Calculated properties

[RPBE] diffusion of the pair of substitutional Ge and a vacancy on Si sites along the (211) twin boundary in C11b WSi2 (remark: not checked against measurements; may be too low, as the bulk's cell is small): energy of the defect at the boundary minus that of the same defect in bulk WSi2 = -1.16 eV